DFT results

Calculations on MoF6 adsorbed on bare NiSi(010), in the setting Pnma, whose b is the shortest axis (1.13 nm² cell) with r2SCAN+rVV10 (remark: a lower, reacted state exists; the adsorbed molecule has a nearly broken bond; the slab has a lower form) yield a shortest distance from the molecule's F to the surface's Si of 1.67 Å, a shortest distance from the molecule's F to the surface's Ni of 2.12 Å, a maximum adsorption-induced Mo–F bond stretching in the molecule of 23 % and a total Bader charge of the adsorbed molecule of -1.78 e.